Computed values

| Compound | Space group | Functional | N(EF) [per eV per atom] |
|---|---|---|---|
| AlTeS2 | R-3m | r2SCAN | 0.27 |
| Hf2ZrNi4P4 | Pm | r2SCAN | 0.18 |
| MgHfRhCu | F-43m | r2SCAN | 0.62 |
| Ca7Sb3N2 | I4/mmm | r2SCAN+rVV10 | 0.27 |
| YFe6Sn6 | P6/mmm | r2SCAN | 0.43 |
| Sc2HfNb3N6 | C2/m | r2SCAN | 0.30 |
| SrCaCu2Zn2 | P-3m1 | r2SCAN | 0.51 |
| Ag7SnSe6 | R3 | r2SCAN | 0.68 |
| LaYGa4 | I-4m2 | r2SCAN | 0.50 |
| CuAu5Bi | P4/mmm | r2SCAN | 0.39 |
| ordered Ta0.25Nb0.75W | Pmmm | r2SCAN | 0.69 |
| Ba3Au2Bi4 | C2/m | r2SCAN+rVV10 | 0.35 |